Calculated properties

Calculations on near-interface Zn_Hf in an a-HfO<sub>2</sub>/a-InGaZn<sub>4</sub>O<sub>7</sub> stack (5.9 Å from interface 1 in a-HfO<sub>2</sub>, coordinated by 6 O) with hybrid DFT (HSE06) (remark: one site in one model; a metastable level; this method missed its lab check) yield a vertical charge transition level above the VBM of amorphous InGaZn<sub>4</sub>O<sub>7</sub> (charge -1 → -2) of 2.93 eV, a relaxation energy after the vertical transition from charge -1 to -2 of 1.60 eV, a vertical charge transition level above the VBM of amorphous InGaZn<sub>4</sub>O<sub>7</sub> (charge -2 → -1) of 0.30 eV, a relaxation energy after the vertical transition from charge -2 to -1 of 1.04 eV and a ΔQ (-1/-2) of 5.3 amu^½ Å.